DFT results

tetragonal AlRu4Nb3 (space group P4/mmm, no. 123) was studied in DFT (r2SCAN), where its volume-specific absorption cross-section σ_abs/V of a small sphere in H₂O (400–700 nm) equals 7.5 μm²/μm³ and its volume-specific absorption cross-section σ_abs/V of a small sphere in H₂O (700–1350 nm) equals 4.1 μm²/μm³. Within DFT (r2SCAN), tetragonal Au5Mg4Sr (space group P4/mmm, no. 123) is found to have a volume-specific absorption cross-section σ_abs/V of a small sphere in H₂O (400–700 nm) of 13 μm²/μm³ and a volume-specific absorption cross-section σ_abs/V of a small sphere in H₂O (700–1350 nm) of 2.5 μm²/μm³.